| Crystal | Symmetry | Case | Method | Remark | Surface energy [J/m2] |
|---|---|---|---|---|---|
| Mo2CrRuN4 | P-3m1 | (10-10) surface plane, 9.7 Å thin film | DFT-r2SCAN | doubtful: the reference from which the result counts may be unsound | 1.28 |
| CoVO4 | C2/m | (001) surface plane, 11.8 Å thin film | PBEsol+U | doubtful: it includes the strain energy of another functional's geometry | 1.09 |